First-principles data

* orthorhombic (Pca2_1) HfO2(111) ferroelectric capacitor with Ru(0001) electrodes at zero bias, thickness 6 cation layers, hcp-Ru strained to the film's in-plane lattice, single domain, abrupt interfaces, cubic fluorite as the polarization reference: RPBE on r2SCAN+rVV10 geometries (remark: the same calculation in r2SCAN+rVV10 missed its lab check; includes any change in the interface's bonding) n-type Schottky barrier for P away from the electrode relative to P toward it -0.19 eV
* Cu3Al in Pmmn, #59, complex of one Al atom on an Cu site and one Cu vacancy, in the setting with a < b: r²SCAN (remark: not checked against measurements; a lower path may exist) migration volume along b 2.5 Å³, harmonic transition state theory (hTST) attempt frequency for jumps along b 6.3 THz, absolute value of the imaginary vibrational frequency of the transition state for the hop along b 2.5 THz